Simulation summary

## cubic TaN [Fm-3m, #225], free-standing [110] nanowire (d = 0.42 nm), 4 atoms per unit cell, composition Ta2N2
PBEsol on rescaled r2SCAN geometries results
remark: another spin state competes
largest atomic magnetic moment: 0.31 μB
lowest atomic magnetic moment (negative if opposed to the largest): 0.02 μB
net sum of the atomic magnetic moments (per 4-atom cell): 0.66 μB

## zinc-blende SiC (3C, F-43m) containing 7.6×10²⁰ Be atoms/cm³ in place of 1.56% of the Si atoms, ordered neutral dopants, r2SCAN lattice parameters of the pristine host, site symmetry 3m, spin-orbit coupling neglected
DFT-r2SCAN results
remark: not checked against measurements; another form is close in energy, and other methods may prefer it
spectral weight kept by the unfolded band (at the Fermi surface): 74 %
share of the band on Be (at the Fermi surface): 4.0 %
share of the band on the replaced atom before doping (at the Fermi surface): 0.4 %